DFT results

| formula | symmetry | case | method | remark | result |
|---|---|---|---|---|---|
| PdAu3Cu2In3(10-10) | P-62m, No. 189 | thickness t = 13.2 Å | vdW-DF3-opt1 | doubtful | density of states within about 0.2 eV of the Fermi level 0.323 states/eV per atom |
| ScCu2Zn10 | P-1 | neutral C interstitial, 26-atom cell, from the pure elements | HSE06 | doubtful: it includes the strain energy of another functional's geometry | defect formation energy 2.24 eV |
| K2CoS2 | Ibam, No. 72 | Sr on the K site (SrK), sublattice concentration 1/12 | PBEsol | not the ground state | substitution energy -1.37 eV |
| Ba6Pt2PdAu | R3 | Mn substituting for Pt (site 1 of 2), 1 in 6 | optPBE-vdW | - | density of states within about 0.4 eV of the Fermi level 0.722 states/eV per atom; spin polarisation near the Fermi level -11.39 %; net spin moment of the cell 3.774 μB; largest spin moment on one atom 3.896 μB |
| K2NiF4-type calcium orthosilicate(001) | - | thickness t = 11.6 Å | HISS | - | ionization energy 5.43 eV |
| La4NiPd3Zn2 | Cm | - | MACE-MPA-0 (machine-learned potential) | - | shear modulus (Hill average) 17.03 GPa; Young's modulus (Hill average) 46.96 GPa; highest zone-centre vibration of the computed cell 156.5 cm⁻¹; energy of mixing from La2Ni2Zn and La2Pd2Zn in the Immm structure 1.203 meV/atom; Poisson's ratio (Hill average) 0.379; longitudinal speed of sound in a polycrystal 3.348 km/s |
| Ba2PdSe | R-3m, No. 166 | neutral Ba vacancy (VBa), 28 atoms/cell | PBEsol | doubtful: the moment doesn't fit the electron count, so bands are partly filled on this k-mesh | net spin moment of the cell 1.232 μB; largest spin moment on one atom 0.120 μB |
| ScZr4Ru5(110) | P4/mmm, No. 123 | thickness t = 9.1 Å | vdW-DF-cx | - | density of states within about 0.2 eV of the Fermi level 0.890 states/eV per atom |
| MnFe3CoNi | P4mm, No. 99 | - | PBEsol | doubtful | energy of formation 0.01 eV/atom |
| W3Mo | P4/mmm, No. 123 | neutral W vacancy (VW) (next to 4 Mo and 4 W), 32 atoms/cell | r2SCAN | - | density of states within about 0.4 eV of the Fermi level 0.479 states/eV per atom |
| CuAg5Sn2Sb2 | Pm, No. 6 | - | PBEsol | - | mean distance from Ag to its 10 nearest neighbours 2.940 Å; mean distance from Cu to its 10 nearest neighbours 2.844 Å |
| orthorhombic platinum monosilicide | Pnma, No. 62 | Ag on the Si site (AgSi), sublattice concentration 1/16 | r2SCAN | - | lattice constant a 5.635 Å; lattice constant b 3.581 Å; lattice constant c 6.018 Å; mean distance from the doped site to its 8 nearest neighbours 2.732 Å; change in volume per atom 0.721 % |
| Np2NSb(11-20) | R-3m, No. 166 | thickness t = 6.7 Å | PBEsol | - | net moment 1.97 μB/atom |
| Mg2Cd3Se5 | I-4m2, No. 119 | As on the Se site (AsSe) (site 1 of 3), sublattice concentration 1/25 | LDA | doubtful: it includes the strain energy of another functional's geometry | substitution energy 2.18 eV |
| Ru9Ir | P-6m2, No. 187 | - | WC | doubtful: the average over energy may be far from the value at the Fermi level itself, and can even change the other way | density of states within about 0.4 eV of the Fermi level 0.835 states/eV per atom |
| monoclinic AlNbO4 | C2/m | - | PBEsol | - | volume 11.7 Å³/atom |
| pseudobrookite-type Sc2TiO5(010) | - | thickness t = 10.2 Å | HSE12s | - | theoretical band gap 5.28 eV |
| hR24-tungsten triboride | - | - | PBEsol | without LO-TO splitting | top optical phonon 980 cm-1 |
| Te2As2S | R-3m | sheet, 2 layers | r²SCAN+rVV10 | - | electron affinity 3.95 eV |
| Ru2CoNi2Al5 | P4/mmm, No. 123 | Mo on the Ru site (MoRu), sublattice concentration 1/8 | GAM | - | density of states within about 0.4 eV of the Fermi level 0.518 states/eV per atom; spin polarisation near the Fermi level 2.32 %; net spin moment of the cell 1.838 μB |
| Nb2CSb | R-3m, No. 166 | Ge on the Sb site (GeSb), sublattice concentration 1/13 | r2SCAN | doubtful | substitution energy 0.11 eV |
| Ca2Cu3Ge(10-10) | P63/mmc, No. 194 | thickness t = 4.6 Å | PBEsol | doubtful | density of states within about 0.2 eV of the Fermi level 0.444 states/eV per atom |
| InGa2Al2B3P8 | P2, No. 3 | - | MACE-MPA-0 (machine-learned potential) | - | volume 17.7 Å³/atom |
| AuCu2Zn | Pmmm | (110) surface, 8.7 Å film | r²SCAN+SOC | doubtful: it includes the strain energy of another functional's geometry | surface energy 1.15 J/m2 |